First-principles data

Within SevenNet-0 (machine-learned potential), Cu3BiSe4 [I-42m, tetragonal] is found to have an elastic modulus C44 of 8.71 GPa, a polycrystalline Poisson's ratio ν (Hill average) of 0.431, an isotropic aggregate VP of 3.205 km/s, a transverse acoustic velocity vT in polycrystalline form of 1.117 km/s and a θD from elastic constants of 130.8 K.
AgLaZnIn2 [I4mm, tetragonal] was studied in SevenNet-0 (machine-learned potential) (remark: without LO-TO splitting), where its highest optical phonon frequency at Γ equals 184 cm^-1.
Within DFT-PBEsol, NbIrCo [P63/mmc, hexagonal] (+2.4% uniaxial strain along [11-20]) is found to have a DOS near EF (about ±0.2 eV) of 0.785 states/eV per atom, a strain-induced change in total energy of 8.451 meV per atom and a uniaxial stress (+ tensile, − compressive) of 8.340 GPa.
Within DFT (r2SCAN), GaAl6P7 [R3m, rhombohedral] is found to have a volume per atom of 20.5 Å^3/atom.
Within DFT (r2SCAN), VNiSi [Imma, orthorhombic] is found to have an electron-phonon coupling constant λ of 0.317 and a mean free path of electrons at 300 K of 4.129 nm.
Within PET-MAD-S 1.6 (machine-learned potential), RhCu5 [Cmmm] is found to have a lowest zone-center optical phonon frequency (negative if imaginary) of 139.1 cm^-1.
Within DFT-PBEsol, VCoSi [P-62m, hexagonal] is found to have a K0 of 228 GPa.
Within LAK, ordered Ca2Al0.5Ga1.5O5 [Fmm2, orthorhombic] (remark: doubtful: it includes the strain energy of another functional's geometry) is found to have an E_f of -2.84 eV/atom.